Calculated properties

* Rb2InAlS4 (rubidium indium aluminum sulfide) (P2/m): GGA-PBEsol energy of formation -1.04 eV per atom
* AgC4N3 (Ima2): rVV10 energy of formation 0.39 eV per atom
* LaZnSi (lanthanum zinc silicide) (Imma): optB88-vdW (remark: doubtful: it includes the strain energy of another functional's geometry) energy of formation -0.55 eV per atom
* Y2MoNbSi2 (P-4m2): GGA-PBEsol energy of formation -0.65 eV per atom
* SrMgSb (strontium magnesium antimonide) (I4/mmm): HSE energy of formation -0.84 eV per atom
* VMoGe4 (vanadium molybdenum germanide) (Cmmm): GGA-PBEsol energy of formation -0.23 eV per atom
* Mg2BiAsO6 (Cmcm): r²SCAN+D3(BJ) (remark: doubtful: it includes the strain energy of another functional's geometry) energy of formation -2.11 eV per atom
* YInS2 (yttrium indium sulfide) (R3m): HSE energy of formation -1.54 eV per atom
* Nb2CN (Pmmn): HSE (remark: doubtful: it includes the strain energy of another functional's geometry) energy of formation -0.88 eV per atom
* B7P2Bi3Sb2 (R3m): r²SCAN energy of formation 0.46 eV per atom
* AlIn3O4F4 (P3m1): SevenNet-0 (machine-learned potential) energy of formation -2.18 eV per atom
* YNi4Ge (yttrium nickel germanide) (Cmmm): GGA-PBEsol energy of formation -0.54 eV per atom